An atomically thin sheet of V$_{3}$SnS$_{8}$ was studied in DFT-r2SCAN, where its spin polarisation near the Fermi level equals 96.41 % and its largest spin moment on one atom equals 1.228 μB.
Within rVV10, HfWV$_{2}$O$_{8}$ (space group #3) is found to have a density of states within about 0.4 eV of the Fermi level of 0.544 states/eV per atom, a spin polarisation near the Fermi level of 83.25 % and a largest spin moment on one atom of 1.788 μB.
Within DFT-PBEsol, wurtzite ZnO (space group P63mc) is found to have a calculated smallest direct gap of 0.681 eV. In experiments on it, the band gap is 3.2 eV (bulk).
Within PBE+rVV10L, MnPt (space group #123) is found to have a formation energy of -0.4 eV per atom.